{"compound": "Be2Lu2SiO7", "space_group": "P-42_1m", "method": "r2SCAN meta-GGA", "G [GPa]": 98, "elastic modulus (E) [GPa]": 248}
{"compound": "Bi6Au11ReSb12Te6", "space_group": "P-3", "method": "r2SCAN meta-GGA", "G [GPa]": 22, "elastic modulus (E) [GPa]": 60}
{"compound": "NbSiO4", "space_group": "I4_1/amd", "method": "r2SCAN meta-GGA", "G [GPa]": 87, "elastic modulus (E) [GPa]": 230}
{"compound": "Rb3W2O8", "space_group": "C2/m", "method": "r2SCAN meta-GGA", "G [GPa]": 11, "elastic modulus (E) [GPa]": 30}
{"compound": "Ag3AuSe2", "space_group": "I4132", "method": "r2SCAN+rVV10", "G [GPa]": 15, "elastic modulus (E) [GPa]": 41}
{"compound": "V7Gd8O24", "space_group": "P-1", "method": "r2SCAN meta-GGA", "G [GPa]": 83, "elastic modulus (E) [GPa]": 213}
{"compound": "Hf4Y3KSb2Te2O24", "space_group": "P-3", "method": "r2SCAN meta-GGA", "G [GPa]": 48, "elastic modulus (E) [GPa]": 124}
{"compound": "Na4Fe5Ge7O24", "space_group": "P1", "method": "r2SCAN+U", "G [GPa]": 46, "elastic modulus (E) [GPa]": 116}